Crystal	Symmetry	lab value	Method	E_form [eV per atom]
TeI4F2	I4/mmm, tetragonal	-	rev-vdW-DF2	-0.7
clinocervantite (antimony tetroxide)	-	Sb2O4 (phase not stated): formation enthalpy = -895.81 kJ/mol (298 K)	HSE06+D3	-1.4